Computed values

compound, symmetry, case, theory, result, experimental value
monteponite (CdO), -, -, optB88-vdW, incompressibility 130 GPa, bulk modulus = 140 GPa
TmYAg2, Fm-3m, under biaxial strain of +1.5% in the (111) plane, GGA-PBE, total magnetic moment per atom 0.33 μB per atom, -